Calculated properties

| compound | space group | method | formation energy [eV per atom] |
|---|---|---|---|
| Zn2InN | R-3m, rhombohedral | SevenNet-l3i5 (machine-learned potential) | 0.2 |